First-principles data

[r2SCAN] YCd₂ [P6/mmm, hexagonal]: bare conduction-electron plasma energy Ep = 5.13 eV, minimum principal-axis bare plasma energy ħω_p,min = 4.46 eV, first (lowest) plasmon energy = 7.02 eV, Q_LSP (−ε′/ε″) at 633 nm = 0.58, fraction of incident sunlight absorbed by an opaque specimen = 43 %, visible light transmittance of a 10 nm film = 45 %
[r²SCAN+rVV10] ordered Cs₀.₅K₀.₅NaTe [P4mm, tetragonal]: m*_DOS (electrons) = 0.26 m_e, effective density of states for electrons at room temperature = 3.3e+18 cm^-3, splitting between the lowest and second-lowest conduction bands = 0.71 eV, hole effective mass = 1.6 m_e, density of states effective mass of holes = 3.0 m_e, valence-band effective DOS at room temperature = 1.3e+20 cm^-3
[r2SCAN] CaNi₂Zn₁₀ [Fmmm, orthorhombic]: average Ca Bader charge = 1.36 e, average Ni Bader charge = -0.39 e, average Zn Bader charge = -0.06 e
[r2SCAN] MgZr₃Ni₈ [R3m, rhombohedral]: lightness (L*) = 82, a* value = 1, b* coordinate in CIELAB colour space = 4, CIELAB chroma C* = 4